Task: estimate the transition-state theory on rev-vdW-DF2//r2SCAN+rVV10 result for the reaction Hf(OiPr)4 → Hf(OiPr)3* + OiPr* (Hf(OiPr)4 = tetraisopropoxohafnium) at a full inhibitor layer of acetic acid (bound by AcOH → C2H3O2* + ½ H2; 6.7 per nm²), less one molecule per cell, on clean Cu(111) (1.48 nm² slab cell, gas phase at 10 Pa) (remark: not checked against measurements; the inhibitors move aside, over an unknown barrier; with estimated vibrations).
Answer: lg(k/s⁻¹) for the reaction starting from the adsorbed state, 250 °C -0.9

Q: What does transition-state theory on rev-vdW-DF2//r2SCAN+rVV10 give for the reaction Hf(NMe2)4 → HfC8H24N4(H)* (in which the surface's O-H bond parts, with what it took from the surface in brackets; Hf(NMe2)4 = tetrakis(dimethylamido)hafnium) at a full inhibitor layer of butyltrihydroxysilane (bound by Si(nBu)(OH)3 + OH* → SiC4H11O3* + H2O; 4.2 per nm²), less one molecule per cell, on amorphous HfO2 film surface with an areal OH density of 6.7/nm² (1.19 nm² slab cell, gas phase at 10 Pa) (remark: not checked against measurements; from a constrained structure, not a true saddle; one patch of a glass that a learned potential made; the reference layer relaxed to a lower form; with estimated vibrations)?
A: The lg(k/s⁻¹) for the reaction starting from the adsorbed state, 250 °C is 6.1.

Task: estimate the transition-state theory on optB88-vdW//r2SCAN+rVV10 result for the reaction [C8H17O3P]H* + HfCl4 → [C8H17O3P]HfCl3* + HCl at a full inhibitor layer of octylphosphonic acid (bound by OctPO3H2 → PC8H18O3* + ½ H2; 5.4 per nm²), less one molecule per cell, on bare W(110) (1.48 nm² cell, gas at 10 Pa) (remark: not checked against measurements; from a constrained structure, not a true saddle; the reference layer relaxed to a lower form; the top may be a constrained point on the way into the layer; with estimated vibrations).
Answer: lg(k/s⁻¹) for the reaction starting from the adsorbed state, 250 °C -19.4

Task: estimate the transition-state theory on ωB97M-V//r2SCAN+rVV10 result for the reaction O-H* + Mo(MeCp)(CO)2(NO) → O-Mo(CO)2(NO)* + MeCpH (Mo(MeCp)(CO)2(NO) = dicarbonyl(methylcyclopentadienyl)(nitrosyl)molybdenum) at a full inhibitor layer of acetic acid (bound by AcOH + OH* → C2H3O2* + H2O; 3.4 per nm²), less one molecule per cell, on amorphous SiO2 film surface with an areal OH density of 4.1/nm² (1.45 nm² slab cell, gas phase at 10 Pa) (remark: not checked against measurements; a higher saddle may lie on the way; an unconfirmed saddle; one patch of a glass that a learned potential made; the slab has a lower form; with estimated vibrations).
Answer: lg(k/s⁻¹) for the reaction starting from the adsorbed state, 250 °C -6.0

Q: What does transition-state theory on optB88-vdW//r2SCAN+rVV10 give for the reaction Ru(cymene)(chd) → Ru(cymene)* + chd (Ru(cymene)(chd) = (1,3-cyclohexadiene)(p-cymene)ruthenium) on amorphous Al2O3 film surface with an areal OH density of 7.2/nm² (1.11 nm² slab cell, gas phase at 10 Pa) (remark: r2SCAN+rVV10 missed its lab check on sticking probabilities; a lower path may exist; crowded by its periodic images; includes a surface proton's move; one patch of a glass that a learned potential made; the products lie above the transition state; the saddle may be that of another motion; the slab has a lower form)?
A: The lg(k/s⁻¹) for the reaction starting from the adsorbed state, 250 °C is -0.6.

Q: What does transition-state theory on rev-vdW-DF2//r2SCAN+rVV10 give for the reaction Mo(CO)6 → Mo(CO)6* (between the inhibitors) at a full inhibitor layer of pyridine (bound by pyridine → C5H4N* + ½ H2; 4.6 per nm²), less one molecule per cell, on bare Mo(110) (1.54 nm² cell, gas at 10 Pa) (remark: not checked against measurements; from a constrained structure, not a true saddle; the top may be a constrained point on the way into the layer; with estimated vibrations)?
A: The lg(k/s⁻¹) for the reaction starting from the adsorbed state, 250 °C is 8.6.

Q: What does transition-state theory on r2SCAN+rVV10 give for the reaction Hf(OtBu)4 → Hf(OtBu)3* + OtBu* (Hf(OtBu)4 = tetrakis(tert-butoxo)hafnium) at a full inhibitor layer of (dimethylamino)trimethylsilane (bound by SiMe3(NMe2) → SiC5H14N* + ½ H2; 1.9 per nm²) on clean Ru(0001) (1.57 nm² slab cell, gas phase at 10 Pa) (remark: not checked against measurements; from a constrained structure, not a true saddle; the inhibitors move aside, over an unknown barrier; with estimated vibrations)?
A: The lg(k/s⁻¹) for the reaction starting from the adsorbed state, 250 °C is -18.5.

Task: estimate the transition-state theory on optB88-vdW//r2SCAN+rVV10 result for the reaction C4H10N* + H2 → BuNH2 + H* at a full inhibitor layer of butylamine (bound by BuNH2 → C4H10N* + ½ H2; 5.6 per nm²) on bare TiN(100) surface (1.78 nm² slab cell, gas phase at 10 Pa) (remark: r2SCAN+rVV10 missed its lab check on layers' densities and losses; with estimated vibrations).
Answer: lg(k/s⁻¹) for the reaction starting from the adsorbed state, 250 °C 9.5

Q: What does transition-state theory on ωB97M-V//r2SCAN+rVV10 give for the reaction MoH(C5H5)2* + H2 → MoH2(C5H5)* + CpH on β-Si3N4(0001) with 6.0 OH and 6.0 NH per nm², carrying the product of O-H* + MoCp2H2 → O-MoH(C5H5)2* + H2 (1.50 nm² slab cell, gas phase at 10 Pa) (remark: not checked against measurements; the slab has a lower form; with estimated vibrations)?
A: The lg(k/s⁻¹) for the reaction starting from the adsorbed state, 250 °C is -14.3.